compound	symmetry	system	experiment	method	remark	result
L10 PtPd	-	-1.5% biaxial strain parallel to (001)	-	revTPSS	without LO-TO splitting	highest phonon wavenumber at q = 0 (without LO–TO splitting) 220 1/cm
monoclinic Mg2ScVO6	Cc, monoclinic	-	-	PET-OMat-S (machine-learned potential)	-	volume 12.1 Å³/atom
C15 ZrMo2	Fd-3m, cubic	-0.8% biaxial strain parallel to (001)	-	PET-OMat-S (machine-learned potential)	-	lowest optical-branch frequency at the BZ center (negative for an imaginary mode) 164.1 1/cm
MgFeCr4O8	Imm2	+1.5% uniaxial strain along [100]	-	PBE	-	distance from Fe to its farthest first-shell neighbor 1.994 Å; average strain perpendicular to the loading direction -0.522 %
orthorhombic Cu2O	Cmcm, orthorhombic	-	Cu2O (cuprite, Pn-3m): formation enthalpy = -168.6 kJ/mol (298 K)	SevenNet-l3i5 (machine-learned potential)	-	formation enthalpy -0.32 eV per atom
defect chalcopyrite HgIn2Se4	-	+0.75% biaxial strain parallel to (001)	-	PBE	-	lowest optical-branch frequency at the BZ center (negative for an imaginary mode) 42.82 1/cm
monoclinic In2GaAlAs4	Cm, monoclinic	-	-	PBE	-	cell length a 13.96 Å; b-axis lattice constant 4.211 Å; lattice constant c 7.309 Å; D_calc 4.914 g/cm³; average nearest-neighbour interatomic distance 2.533 Å; interaxial angle β in the conventional cell 99.92 degrees
tetragonal NiPb3P4	I-42m, tetragonal	-1% biaxial strain parallel to (100)	-	MACE-MPA-0 (machine-learned potential)	-	volume 26.0 Å³/atom
trigonal TiSi3C4	P3m1, trigonal	-3% [11-20] uniaxial strain	-	LDA	-	average strain perpendicular to the loading direction 0.602 %
tetragonal BaCaGe2O6	P4/mmm, tetragonal	-	-	PBEsol	-	volume 11.3 Å³/atom
PbSnO2	R3m	-3% biaxial strain in the (0001) plane	-	PBE	-	strain energy 11.74 meV/atom; mean in-plane normal stress in the tension-positive convention -3.406 GPa
ilmenite MgTiO3	-	-	-	r²SCAN	-	lowest optical-branch frequency at the BZ center (negative for an imaginary mode) 227.1 1/cm